loss of one H from SiH3OC(CH3)(CHC(CH3)(O))* to form SiH2OC(CH3)(CHC(CH3)(O))* and H* on molybdenum (110); rev-vdW-DF2 (remark: this method missed its lab check; it probably has a faster way to split); energy of the activated complex relative to the reactant in the gas phase -4.33 eV
elementary step N2H4* → NH2NH* + H* on EtCp-covered Ru(0001) (1.3 EtCp nm⁻²), cell cross-section 1.59 nm^2; r2SCAN+rVV10//rev-vdW-DF2 (remark: the same calculation in rev-vdW-DF2 missed its lab check on clean surfaces' barriers; any barrier to entering the layer is left out); energy of the activated complex relative to the reactant in the gas phase -0.68 eV